Within vdW-DF2, HNEt2 adsorbed on bare Cu(111) (coverage 1.14 × 10¹⁴ cm⁻², molecular state) (remark: the same calculation in r2SCAN+rVV10 missed its lab check) is found to have an adsorption energy (negative if bound) of -0.64 eV.

Within ωB97M-V//r2SCAN+rVV10, F2 adsorption on fluorinated β-Ga2O3(010) (2.9 F_t and 8.7 F_br per nm²) (coverage 0.73 × 10¹⁴ cm⁻², molecular state) (remark: not checked against measurements; the surface is metastable, as it has a lower form; at best metastable, as a reacted form is lower in r2SCAN+rVV10) is found to have an adsorption energy (negative if bound) of -0.15 eV.

HBr adsorbed on hydroxylated monoclinic HfO2(-111), with 2.3 terminal OH, 2.3 bridging OH and 2.3 H2O per nm² (coverage 0.76 × 10¹⁴ cm⁻², molecular state) was studied in HSE06-D3//r2SCAN+rVV10 (remark: not checked against measurements; at best metastable, as a reacted form is lower in r2SCAN+rVV10), where its adsorption energy (negative if bound) equals -0.46 eV.

MoO2Cl2 adsorbed on Si0.5Ge0.5(100) with OH on the Si and H on the Ge of each dimer, on alternate sides of the row (coverage 0.82 × 10¹⁴ cm⁻², molecular state) was studied in ωB97M-V//r2SCAN+rVV10 (remark: not checked against measurements; one random arrangement of the alloy; at best metastable, as a reacted form is lower in r2SCAN+rVV10), where its adsorption energy (negative if bound) equals -0.98 eV.